| crystal | space group | method | formation energy from the elements [eV atom⁻¹] |
|---|---|---|---|
| CuBeBr3 | P42/mnm | r2SCAN+rVV10 | -0.80 |
| Ba4PdPt3 | P-3m1 | r²SCAN | -0.82 |